Calculated properties

Ag2HgSe2 (P21/c, #14)
functional: DFT (r2SCAN)
ρ: 8.29 g cm⁻³
decomposition energy (negative if stable): 7 meV atom⁻¹
cohesive energy: 2.43 eV/atom

langasite-type Ba3Ga3NbO14Si2
functional: DFT (r2SCAN)
ρ: 5.03 g cm⁻³
decomposition energy (negative if stable): -14 meV atom⁻¹
cohesive energy: 5.93 eV/atom

As2Sc3Se (Immm, #71)
functional: r2SCAN+rVV10
ρ: 4.97 g cm⁻³
decomposition energy (negative if stable): -4 meV atom⁻¹
cohesive energy: 5.32 eV/atom
electronic density of states at the Fermi level N(E_F): 0.29 per eV per atom

Nb6PdPt (Pm-3, #200)
functional: DFT (r2SCAN)
ρ: 10.30 g cm⁻³
decomposition energy (negative if stable): 24 meV atom⁻¹
cohesive energy: 6.36 eV/atom
electronic density of states at the Fermi level N(E_F): 1.06 per eV per atom

CuGaSeTe (I212121, #24)
functional: r2SCAN+rVV10
ρ: 5.84 g cm⁻³
decomposition energy (negative if stable): 24 meV atom⁻¹
cohesive energy: 3.51 eV/atom

La4P3Se (Cmmm)
functional: r2SCAN+rVV10
ρ: 5.44 g cm⁻³
decomposition energy (negative if stable): 0 meV atom⁻¹
cohesive energy: 5.77 eV/atom
electronic density of states at the Fermi level N(E_F): 0.25 per eV per atom

AlN27Sc18Y8 (P3m1, #156)
functional: r2SCANh
ρ: 4.84 g cm⁻³
decomposition energy (negative if stable): 85 meV atom⁻¹

Hf2In5 (P4/mbm, #127)
functional: DFT (r2SCAN)
ρ: 9.50 g cm⁻³
decomposition energy (negative if stable): -53 meV atom⁻¹
cohesive energy: 3.78 eV/atom
electronic density of states at the Fermi level N(E_F): 0.46 per eV per atom